Task: estimate the PBEsol result for a neutral As vacancy (V_As) (next to 4 In) in triclinic ordered In0.75Ga0.25P0.25As0.75 (P1) (32-site supercell, all Δμ = 0 relative to the elemental phases).
Answer: formation energy E_f 2.13 eV

Q: What does mBEEF give for a neutral O interstitial in In5Bi (R32) (24-atom cell, In-rich) (remark: doubtful: it includes the strain energy of another functional's geometry)?
A: The formation energy E_f is -2.00 eV.

Q: What does PBEsol give for a neutral H vacancy (V_H) in β-HCoO2 (64-site supercell, all Δμ = 0 relative to the elemental phases) (remark: doubtful: the cell's symmetry or starting geometry may have kept it from a lower structure)?
A: The formation energy E_f is 1.52 eV.

Task: estimate the SevenNet-l3i5 (machine-learned potential) result for a neutral Al antisite on the Ti site (Al_Ti) in trigonal TiMoAlN (P-3m1) (32-site supercell, all Δμ = 0 relative to the elemental phases).
Answer: formation energy E_f 1.59 eV

Q: What does PBEsol give for a neutral Sr antisite on the In site (Sr_In) in monoclinic Sr6ZnIn (C2/m) (32-site supercell, all Δμ = 0 relative to the elemental phases)?
A: The formation energy E_f is 1.86 eV.

Q: What does r2SCAN give for a neutral P vacancy (site 1 of 4) in InGa5P6 (Pmm2) (24-atom cell, from the pure elements)?
A: The formation energy E_f is 3.89 eV.

Q: What does PBEsol give for a neutral Be vacancy (V_Be) in tetragonal SrBe2PAs (I4mm) (25-site supercell, all Δμ = 0 relative to the elemental phases) (remark: doubtful)?
A: The formation energy E_f is 1.76 eV.

Q: What does PBEsol give for a neutral S vacancy (V_S) (next to 2 Cd and 2 Zn) in rhombohedral Cd2ZnS2Se (R3) (48-site supercell, all Δμ = 0 relative to the elemental phases)?
A: The formation energy E_f is 2.70 eV.